Crystal	Space group	Theory	Result
Na2Hg(CO3)2	R-3	r2SCAN shifted to the HSE06 gap	no(589 nm) 1.82; refractive index along the c axis at 589 nm 1.63
FeNbF6	P-1, #2	r2SCAN+U shifted to the HSE06 gap	RI at 589 nm (along a) 1.60; principal refractive index at 589 nm approximately along b* 1.62; 589 nm refractive index for polarization 29° off the c-axis 1.67